Calculated properties

- HfSSe (S-Hf-Se from the top) on HfS2 halfway between AbC AbC and AbC BcA stacking, sites lettered from the bottom, anions in capitals, strained to a common lattice: rev-vdW-DF2 (remark: not checked against measurements; sensitive to the choice of valence shells) energy relative to AbC AbC stacking 27.25 meV per unit cell, interlayer spacing between the facing atomic planes 3.157 Å
- W in Im-3m, Mn migration by the vacancy mechanism, path: the lowest for long-range travel, on W's site, paired with a vacancy of W: GGA-PBEsol migration barrier 1.57 eV
- SnF4(001), reaction SnH* + F* + H2(g) → SnH2* + HF(g) at a top Sn atom (originally bonded to 6 F), 1.65 nm² cell: HSE06-D3(BJ)//r2SCAN+rVV10 (remark: not checked against measurements; a state may be metastable) reaction energy of the ligand's uptake 0.20 eV
- GaF3(01-12), fivefold site, reaction Ga* + pyridine(g) → Ga(py)* (py = pyridine) at a top Ga atom (originally bonded to 5 F), 2.01 nm² cell: HSE06-D3(BJ)//r2SCAN+rVV10 (remark: not checked against measurements) reaction energy of the ligand's uptake -2.13 eV
- GaSb (gallium(III) antimonide) in F-43m, No. 216, gallium recoil atom, bonded to 4 Sb, 144-atom cell at 0 K, kicked about 3° off [100], 53° from pointing at a bonded neighbour, on a line that passes 2.0 Å from the Sb atom 4.7 Å ahead, one trajectory after a recoil of 13.1 eV: r2SCAN molecular dynamics time of the highest potential energy 228.3 fs, distance of the struck atom from its site (at the highest potential energy) 4.57 Å, closest Ga-Ga approach in the cell 2.01 Å, closest Ga-Sb approach in the cell 2.14 Å, closest Sb-Sb approach in the cell 2.66 Å
- rutile titanium(IV) oxide in P42/mnm, No. 136, Ir on the Ti site, net spin 2 μB at charge +1 and 1 μB at charge 0: HISS (remark: depends on the cell's size; such values missed their lab check) relaxation energy (charge +1, from the geometry of charge 0) 0.81 eV, Huang Rhys factor (charge +1, from the geometry of charge 0) 12, effective phonon energy (charge +1, along the +1/0 configuration coordinate) 60 meV, relaxation energy (charge 0, from the geometry of charge +1) 0.79 eV, Huang Rhys factor (charge 0, from the geometry of charge +1) 12, effective phonon energy (charge 0, along the +1/0 configuration coordinate) 59 meV
- wurtzite aluminium nitride, Y on the Al site complexed with Sc on the Al site, charge 0: r²SCAN Bader charge of N (one atom 1.4 Å from the defect's centre) -2.12 e, Bader charge of N (one atom 2.0 Å from the defect's centre) -2.27 e, Bader charge of N (mean over 2 atoms 2.7 Å from the defect's centre) -2.27 e, Bader charge of Al (one atom 2.8 Å from the defect's centre) 2.40 e, Bader charge of N (mean over 2 atoms 3.1 Å from the defect's centre) -2.25 e, Bader charge of N (one atom 3.6 Å from the defect's centre) -2.29 e
- elementary step CH3CH2OH* → CH3CH2O* + H* over Mo(110) in the presence of 1.7 adsorbed PhEt molecules per nm², 1.75 nm² cell, PhEt: ethylbenzene: rev-vdW-DF2 (remark: not checked against measurements; the search may have missed a lower arrangement of the layer) reaction energy (each species adsorbed separately) -1.61 eV
- lone gold adatom on monolayer WS2: transition-state theory on rev-vdW-DF2 (remark: the same calculation in r2SCAN+rVV10 missed its lab check on barriers; the prefactor is assumed, and may be tenfold off; only a scale, as the barrier is under 3 kT) rate per path of hopping in the easiest direction (25 °C) 6e+11 s⁻¹, rate per path of hopping in the easiest direction (100 °C) 1.2e+12 s⁻¹, rate per path of hopping in the easiest direction (250 °C) 2.9e+12 s⁻¹, rate per path of hopping in the easiest direction (400 °C) 5e+12 s⁻¹
- amorphous In-Ga oxide (In:Ga = 1:2), In atom (bonded to 4 O and 1 H; to 5 O without the defect; 1.95 Å from the defect) at interstitial H (charge -1; as H on metal; nearest metals Ga at 1.8 Å, In at 2.0 Å, In at 2.7 Å, Ga at 3.2 Å and In at 3.4 Å): r²SCAN (remark: not checked against measurements; a learned potential made the glass; usually not the lowest form at this charge; without the cell's charged background, about 0.2 eV higher per unit of positive charge; with the core hole its sign may differ) initial-state In 1s binding-energy shift (relative to its element's mean in the defect-free film) 0.24 eV, initial-state In 1s binding-energy shift (relative to the same atom without the defect) -0.20 eV
- H-terminated Si(100)-(2×1) with one H per dimer atom, reaction Si-H* + Ta(NMe2)5 → Si-NMe2* + TaH(NMe2)4 (ligand's swap with surface hydrogen), 1.18 nm² cell: rev-vdW-DF2//r2SCAN+rVV10 (remark: not checked against measurements) activation barrier (from the adsorbed state) 1.19 eV, transition-state energy (relative to the separated reactants) 0.39 eV, reverse barrier (from the adsorbed products) 0.28 eV, overall barrier (largest rise from any state to a later one, desorption included) 1.19 eV
- InSb (F-43m) with Se on 3.12% of the Sb sites (4.5×10²⁰ cm⁻³), periodic array of neutral dopants, at the undoped r2SCAN+rVV10 lattice, no spin-orbit coupling: HSE06 on r2SCAN geometries (remark: this method missed its lab check) calculated change in the band gap (undoped host with as many electrons in jellium) -0.012 eV
- α-cristobalite SiO2(101) slab with 4.9 single Si–OH groups per square nanometer of surface, reaction O-SiH2Me* + NH3 → O-SiHMe(NH2)* + H2 (co-reactant's ligand exchange; following O-H* + SiH3Me → O-SiH2Me* + H2; the grafted Si is bonded to one O of the surface), 1.63 nm² cell: transition-state theory on HSE06-D3(BJ)//r2SCAN+rVV10 (remark: r2SCAN+rVV10 missed its lab check on barriers; a higher saddle may lie on the way) log10 of the rate constant of crossing the barrier in s⁻¹ (from the adsorbed state, 300 °C) -0.7, log10 of the rate constant of crossing the barrier in s⁻¹ (from the adsorbed state, 400 °C) 0.9
- amorphous Ga-Zn oxide (Ga:Zn = 1:2), O atom (bonded to 1 Ga and 2 Zn; 3.36 Å from the defect) at an O vacancy holding one H (charge +1; as H on metal; the missing O was bonded to 3 Ga; nearest metals Ga at 1.8 Å, Ga at 1.9 Å, Ga at 2.5 Å, Zn at 3.4 Å and Zn at 3.6 Å): HSE06 on r2SCAN geometries (remark: such values missed their lab check; a learned potential made the glass; includes a lasting rearrangement of the glass) quadrupole coupling C_Q of ¹⁷O 5.05 MHz
- Ir(111), with a quarter layer of O in fcc hollows (2×2), surface Ir atom (bonded to H and 9 Ir; 1.2 Å below the adsorbate-free surface's top heavy atom) beside reacted AlH3(NMe3) (split into C3H11AlN (on Ir and O) and H (on Ir)), coverage 0.98 per nm²: PBEsol ΔSCF on r2SCAN+rVV10 geometries (remark: its lab check passed, but had no case like this; other products may be lower) core-level Ir 4f7/2 binding energy (from the Fermi level, calibrated to one measured line) 60.43 eV, core-level Ir 4f7/2 binding-energy shift (relative to the substrate's own line) -0.38 eV
- Ni/β-Mo2N(001) (single adatom, clean surface): transition-state theory on rev-vdW-DF2 (remark: the same calculation in r2SCAN+rVV10 missed its lab check on barriers) rate per path of hopping in the easiest direction (25 °C) 0.00021 s⁻¹, rate per path of hopping in the easiest direction (100 °C) 0.33 s⁻¹, rate per path of hopping in the easiest direction (250 °C) 1500 s⁻¹, rate per path of hopping in the easiest direction (400 °C) 160000 s⁻¹